Calculated properties

Task: estimate the DFT-r2SCAN result for Gd9BiO15 [P-1].
Answer: crystal density 8.24 g/cm3, energy relative to competing phases 51 meV/atom and E_coh 6.68 eV atom⁻¹

Q: What does r2SCAN+rVV10 give for SnGeO₃ [R3̄, rhombohedral]?
A: The magnetization M is 0.00 Bohr magnetons per atom.

Task: estimate the DFT-r2SCAN result for W₃PoTe₁₂O₄₈ [P1̄, triclinic] (temperature: 300, carriers: electrons, doping: 19).
Answer: μe (AMSET, 300 K, second-best axis) 11 cm2/V·s, POP share of the total electron scattering rate at 300 K (pure crystal) 94 %, inverse electron lifetime due to polar phonons in the impurity-free crystal at 300 K 86.7 per ps, AMSET-calculated mobility at 300 K for an electron concentration of 10¹⁹ cm⁻³ 13 cm2/V·s, electrical conductivity σ calculated with AMSET for 10¹⁹ cm⁻³ electron doping at 300 K 21 S/cm and AMSET-calculated best-axis power factor (PF) at 300 K, maximized over electron concentration 2.4 μW/(cm K²)

Q: What does DFT-r2SCAN give for the (11-20) surface of Ca23HgSb8(BO3)8 [P3m1] (remark: perhaps lowered by a distortion)?
A: The γ_surf is 1.33 J m⁻².